{"formula": "interstitial H in amorphous In-Ga-Mg oxide (In:Ga:Mg = 1:1:1)", "case": "154-atom sample no. 5", "xc": "HISS + transition-state theory with r²SCAN prefactors", "remark": "a learned potential made the glass; the activation energy is too high, to judge by measurements on In-Ga-Zn oxides", "log10 of the defect's diffusivity in cm²/s (charge +1, at 100 °C)": -27.6, "log10 of the defect's diffusivity in cm²/s (charge +1, at 200 °C)": -21.7, "log10 of the defect's diffusivity in cm²/s (charge +1, at 300 °C)": -17.9, "log10 of the defect's diffusivity in cm²/s (charge +1, at 400 °C)": -15.2}
{"formula": "interstitial H in amorphous In-Ga-O with an In/Ga atomic ratio of 1/2", "case": "180-atom model no. 2", "xc": "HSE06 (relaxed in HSE06) + transition-state theory with r²SCAN prefactors", "remark": "a learned potential made the glass; the activation energy is too high, to judge by measurements", "log10 of the defect's diffusivity in cm²/s (charge +1, at 100 °C)": -16.8, "log10 of the defect's diffusivity in cm²/s (charge +1, at 200 °C)": -13.7, "log10 of the defect's diffusivity in cm²/s (charge +1, at 300 °C)": -11.6, "log10 of the defect's diffusivity in cm²/s (charge +1, at 400 °C)": -10.2}
{"formula": "H interstitial in 4:1:1 (In:Sn:Zn) amorphous In-Sn-Zn oxide", "case": "mean of the samples", "xc": "DD-PBE0 + transition-state theory with r²SCAN prefactors", "remark": "a learned potential made the glass; the activation energy is too high, to judge by measurements on In-Ga-Zn oxides", "log10 of the defect's diffusivity in cm²/s (at 100 °C, Fermi level at the conduction band minimum, with trapping at charge -1)": -17.6, "log10 of the defect's diffusivity in cm²/s (at 200 °C, Fermi level at the conduction band minimum, with trapping at charge -1)": -14.1, "log10 of the defect's diffusivity in cm²/s (at 300 °C, Fermi level at the conduction band minimum, with trapping at charge -1)": -11.8, "log10 of the defect's diffusivity in cm²/s (at 400 °C, Fermi level at the conduction band minimum, with trapping at charge -1)": -10.3}